Simulation summary

| compound | space group | case | functional | remark | result |
|---|---|---|---|---|---|
| scheelite-type MoSrO4 | I4_1/a, no. 88 | native strontium interstitial | r2SCAN with HSE06 band edges | further charges may be stable | emission FWHM at room temperature for hole capture in charge state +1 0.64 eV |
| ICl3 | P2_1/c, no. 14 | chlorine-site oxygen, reduced coordinates (0.25, 0.75, 0.3), position 4e | r2SCAN+rVV10 with HSE06 band edges | - | emission FWHM at room temperature for electron capture in charge state 0 0.51 eV |
| monoclinic HfO2 | P21/c | As on O's site, site 4e at 0.43 0.17 0.66 | r2SCAN with HSE06 band edges | further charges may be stable | emission FWHM at room temperature for hole capture in charge state -1 0.62 eV |
| CuBaSeF | P4/nmm, no. 129 | copper-site promethium | r2SCAN with HSE06 band edges | - | emission FWHM at room temperature for hole capture in charge state +1 0.33 eV |
| HP2-SiS2 | - | silicon-on-sulfur antisite defect, reduced coordinates (0.41, 0.14, 0.58), position 4e | r2SCAN with HSE06 band edges | - | emission FWHM at room temperature for electron capture in charge state +1 0.45 eV |
| CuBi2SbO6 | P2_1/c, no. 14 | antimony-on-bismuth antisite defect | r2SCAN with HSE06 band edges | - | emission FWHM at room temperature for electron capture in charge state +1 0.40 eV |
| VCa3N3 | Cmcm, no. 63 | nitrogen-site sulfur, 8g site at (0.19, 0.62, 0.25) | r2SCAN with HSE06 band edges | - | emission FWHM at room temperature for hole capture in charge state 0 0.39 eV |
| Li3SbO4 | P2/c, no. 13 | oxygen-site fluorine, 4g site at (0.26, 0.14, 0.02) | r2SCAN with HSE06 band edges | - | emission FWHM at room temperature for hole capture in charge state -1 0.76 eV |